Formula & Space group & Method & Mean bond length at the Sc site for 4-fold coordination [Å] & Mean bond length at the In site for 4-fold coordination [Å] \\
\hline
HfIn$_5$ScMgO$_{12}$ & C2 & PBE & 2.091 & 2.094 \\